Relaxed structures from a DFT study of a free-standing (111) film of 5 cation layers cut from polar orthorhombic (Pca21) ZrO2; polar axis c, with 4 HF taken up on each face per 46 Å² cell

They can include metastable forms, forms that only their symmetry keeps from distorting, and reference structures, such as a clean host or a free molecule. Many lattices were held, and may come from another functional. Learned potentials proposed many of the starting structures, and made any amorphous part.

A film (8 F, 8 H, 40 O and 20 Zr atoms), relaxed in r2SCAN+rVV10:
76
Lattice="7.1749 0 0 3.5716 6.3778 0 0 0 32.2" pbc="T T F"
H 10.06 5.227 6.977
H 2.557 3.75 7.386
O 3.262 4.447 7.403
H 5.445 2.698 7.471
H 6.836 2.094 7.641
O 5.886 1.852 7.651
F 8.542 2.702 7.947
F 6.087 4.585 8.296
F 0.827 0.219 8.838
F 8.705 5.803 8.814
O 3.728 2.633 9.243
Zr 3.562 4.758 9.659
Zr 1.884 1.815 9.808
Zr 5.294 1.395 9.905
O 6.954 2.538 10.049
Zr 7.152 4.613 9.998
O 3.382 0.3 10.425
O 9.088 3.825 10.515
O 5.156 4.581 10.756
O 10.017 6.336 10.937
O 1.602 1.506 11.82
O 4.714 2.044 11.779
O 7.24 4.612 12.147
Zr 3.471 0.467 12.672
Zr 5.389 3.714 12.809
O 3.384 4.472 12.843
Zr 7.157 0.241 12.917
Zr 8.855 3.394 12.898
O 6.965 2.281 13.478
O 5.428 5.809 13.505
O 5.182 0.072 13.623
O 2.924 2.03 13.943
O 5.154 3.511 14.835
O 8.283 4.035 14.76
O 7.215 0.207 15.121
Zr 7.042 2.452 15.656
O 3.384 0.098 15.776
Zr 8.952 5.717 15.782
Zr 3.577 2.268 15.941
Zr 5.235 5.41 15.866
O 5.428 1.426 16.48
O 3.346 4.289 16.482
O 1.583 2.046 16.595
O 6.508 4.046 16.913
O 4.657 6.033 17.748
O 8.738 5.526 17.828
O 3.621 2.219 18.106
Zr 1.783 1.348 18.726
O 6.959 2.093 18.727
Zr 3.432 4.491 18.689
Zr 5.243 1.039 18.891
Zr 7.153 4.245 18.882
O 8.985 3.416 19.446
O 6.878 6.272 19.373
O 5.175 4.024 19.592
O 10.035 6.05 19.97
O 4.525 1.67 20.715
O 1.6 1.136 20.786
O 7.262 4.328 21.093
Zr 3.338 0.054 21.492
Zr 5.333 3.374 21.723
Zr 8.735 3.009 21.839
O 3.286 4.075 21.791
Zr 3.543 6.307 22.023
O 6.811 1.978 22.083
O 5.355 5.426 22.303
F 8.637 6.107 22.546
F 2.809 1.542 22.899
F 8.329 3.566 23.674
O 5.085 2.985 23.82
F 7.124 0.037 24.004
H 5.695 2.389 24.269
H 4.353 3.392 24.465
H 2.478 3.779 24.855
H 3.418 4.986 24.983
O 3.341 4.041 25.223

A film (8 F, 8 H, 40 O and 20 Zr atoms), relaxed in r2SCAN+rVV10:
76
Lattice="7.1749 0 0 3.5716 6.3778 0 0 0 32.1" pbc="T T F"
H 4.283 4.195 7.019
H 6.198 0.811 7.086
H 2.758 3.834 7.162
O 3.414 4.564 7.246
O 5.98 1.665 7.482
H 6.812 2.183 7.476
F 8.579 2.778 7.802
F 6.082 4.58 8.106
F 8.715 5.795 8.643
F 0.901 0.228 8.716
O 3.737 2.668 9.108
Zr 3.551 4.793 9.529
Zr 1.891 1.854 9.644
Zr 5.284 1.422 9.745
Zr 7.144 4.634 9.822
O 6.943 2.566 9.856
O 3.394 0.323 10.26
O 9.077 3.856 10.375
O 5.159 4.613 10.599
O 10.012 6.372 10.78
O 4.722 2.07 11.628
O 1.601 1.533 11.657
O 7.236 4.634 11.984
Zr 3.474 0.493 12.51
Zr 8.854 3.421 12.736
Zr 5.391 3.743 12.653
O 3.386 4.5 12.675
Zr 7.159 0.271 12.763
O 6.968 2.309 13.324
O 5.429 5.84 13.348
O 5.182 0.095 13.465
O 2.926 2.058 13.783
O 8.286 4.062 14.602
O 5.154 3.542 14.679
O 7.214 0.233 14.964
Zr 7.042 2.482 15.5
O 3.384 0.127 15.62
Zr 8.951 5.745 15.626
Zr 5.235 5.439 15.712
Zr 3.577 2.296 15.784
O 5.427 1.456 16.322
O 3.346 4.316 16.328
O 1.582 2.072 16.439
O 6.511 4.076 16.758
O 4.659 6.061 17.594
O 8.738 5.558 17.674
O 3.62 2.245 17.952
Zr 3.432 4.521 18.535
Zr 1.782 1.378 18.573
O 6.959 2.121 18.573
Zr 5.242 1.069 18.738
Zr 7.153 4.274 18.728
O 6.877 6.3 19.221
O 8.984 3.446 19.29
O 5.174 4.051 19.439
O 10.035 6.078 19.818
O 1.599 1.167 20.633
O 4.525 1.698 20.564
O 7.261 4.355 20.94
Zr 3.336 0.083 21.34
Zr 5.331 3.402 21.57
O 3.284 4.102 21.64
Zr 8.733 3.038 21.689
O 6.809 2.005 21.935
Zr 10.716 6.336 21.873
O 5.353 5.454 22.149
F 8.634 6.135 22.395
F 2.806 1.568 22.75
F 8.328 3.593 23.525
O 5.081 3.013 23.668
F 7.12 0.054 23.854
H 5.689 2.415 24.116
H 4.349 3.417 24.314
H 2.475 3.798 24.715
H 3.414 5.006 24.84
O 3.339 4.061 25.081

A film (8 F, 8 H, 40 O and 20 Zr atoms), relaxed in r2SCAN+rVV10:
76
Lattice="7.1749 0 0 3.5716 6.3778 0 0 0 32" pbc="T T F"
H 6.41 1.342 7.002
H 5.745 2.732 7.249
H 2.28 3.352 7.209
O 5.626 1.771 7.369
H 7.897 3.381 7.357
F 3.456 4.584 7.381
O 8.68 2.814 7.495
F 6.511 4.413 7.837
F 1.007 0.202 8.594
F 8.721 5.842 8.609
O 3.677 2.604 9.07
Zr 3.514 4.768 9.367
Zr 1.865 1.809 9.603
Zr 5.279 1.416 9.673
O 6.986 2.516 9.681
Zr 7.154 4.635 9.759
O 3.394 0.29 10.244
O 9.047 3.855 10.287
O 5.186 4.516 10.397
O 6.504 0.007 10.678
O 1.613 1.543 11.6
O 4.761 2.036 11.566
O 7.218 4.598 11.925
Zr 3.477 0.481 12.455
Zr 5.382 3.729 12.564
O 3.399 4.484 12.559
Zr 7.154 0.266 12.667
Zr 8.857 3.426 12.666
O 5.417 5.834 13.25
O 6.975 2.291 13.259
O 5.194 0.047 13.376
O 2.948 2.06 13.705
O 8.308 4.041 14.537
O 5.164 3.537 14.594
O 7.218 0.216 14.889
Zr 7.051 2.467 15.421
O 3.395 0.111 15.514
Zr 5.242 5.43 15.63
Zr 8.962 5.731 15.55
Zr 3.584 2.287 15.705
O 5.431 1.445 16.241
O 3.358 4.302 16.255
O 1.594 2.049 16.357
O 6.521 4.065 16.675
O 4.674 6.045 17.516
O 8.747 5.546 17.593
O 3.629 2.232 17.873
Zr 1.792 1.364 18.492
O 6.97 2.109 18.487
Zr 3.444 4.508 18.457
Zr 7.163 4.263 18.644
Zr 5.253 1.059 18.656
O 6.889 6.288 19.14
O 8.994 3.433 19.209
O 5.187 4.037 19.357
O 10.048 6.068 19.734
O 4.538 1.687 20.482
O 1.611 1.154 20.551
O 7.274 4.345 20.858
Zr 3.35 0.072 21.258
Zr 5.346 3.391 21.489
Zr 8.747 3.027 21.602
O 3.298 4.091 21.552
Zr 3.555 6.325 21.787
O 6.823 1.995 21.851
O 5.367 5.443 22.067
F 8.648 6.126 22.313
F 2.818 1.558 22.667
F 8.343 3.588 23.436
O 5.093 3.001 23.586
F 7.135 0.047 23.768
H 5.699 2.4 24.034
H 4.363 3.406 24.232
H 2.489 3.792 24.632
H 3.429 4.998 24.755
O 3.353 4.054 24.998
